r2SCAN gives Ti2TaSi6 (C222) an intrinsic resistivity at 300 K of 13 μΩ·cm.
r2SCAN gives delta-Ni2Al3 (P-3m1) an intrinsic resistivity at 300 K of 5 μΩ·cm.
r2SCAN predicts that Al2 Co1 Y1 (Cmcm) has an intrinsic resistivity at 300 K of 36 μΩ·cm.